compound  symmetry  system  theory  remark  result
RbTlIrF6  P-31c  193Ir Mössbauer spectrum  r²SCAN  -  quadrupole splitting (QS) at the Ir site -7.02 mm/s; V<sub>zz</sub>(Ir) -44.8 ×10²¹ V/m²; asymmetry parameter η of the Ir EFG tensor 0.31
RbSmO<sub>2</sub>  No. 166  vanadium atom occupying a Sm lattice site, in the growth that favours it most  r2SCAN with HSE06 band edges  further charges may be stable  formation energy (charge +2, Fermi level at VBM) -3.00 eV; formation energy (charge +1, Fermi level at VBM) -0.32 eV; formation energy (charge 0, Fermi level at VBM) 2.84 eV; formation energy (charge -1, Fermi level at VBM) 6.58 eV
Hf<sub>2</sub>TiAuN  No. 123  197Au Mössbauer parameters  r²SCAN  -  quadrupole splitting (QS) at the Au site -0.74 mm/s; V<sub>zz</sub>(Au) -6.98 ×10²¹ V/m²; asymmetry parameter η of the Au EFG tensor 0.14
barium tetratitanate  No. 59  Mn atom occupying a Ti lattice site, site 4e at 0.25 0.63 0.25, in the growth that favours it most  r2SCAN with HSE06 band edges  further charges may be stable  formation energy with the Fermi level at midgap 0.32 eV
CaMgCo<sub>2</sub>Ge<sub>2</sub>  No. 164  -  r2SCAN+SOC  -  magnetocrystalline anisotropy constant 0.056 MJ/m³; MCA energy 0.018 meV per magnetic atom
HfFePt<sub>2</sub>  No. 123  -  r2SCAN+SOC  -  magnetocrystalline anisotropy constant 1.03 MJ/m³; MCA energy 0.40 meV per magnetic atom; anisotropy field B<sub>a</sub> 6.5 T; magnetic hardness parameter 2.88; theoretical maximum energy product 31 kJ/m³
CrVO4-type indium phosphate  -  In self-interstitial, in the growth that favours it most  r2SCAN with HSE06 band edges  further charges may be stable  formation energy (charge +1, Fermi level at VBM) 0.08 eV
Hf2CuAu3  P4mm  -  r²SCAN  -  shortest Hf–Au distance 2.73 Å; shortest Cu–Au distance 2.79 Å; shortest Hf–Cu distance 2.82 Å